Simulation summary

With r2SCAN, we obtain for vaterite-type TmBO$_3$ (space group C2/c) an electron effective mass at 18° from [101] of 1.2 m0, an electron effective mass at 8° from [10$\bar{1}$] of 1.4 m0 and a m$_e$* along b of 2.4 m0.

Calculations on Na2Cr2PuS6 (space group C2/m) with r2SCAN yield a m$_e$* along b of 2.4 m0, an a-axis electron effective mass of 2.4 m0 and an electron effective mass perpendicular to the ab plane of 32 m0.